Computed values

According to r²SCAN+rVV10, an α-In2Se3-type monolayer of Al2SSe2 (S-Al-Se-Al-Se from the bottom) (polar phase with the 4-coordinated metal on the bottom, coherent switching, fixed cell) (remark: not checked against measurements) has a polarisation switching barrier measured from the polar form of 147.20 meV per 5-atom cell and an E_b (reversed → polar) of 90.37 meV per 5-atom cell.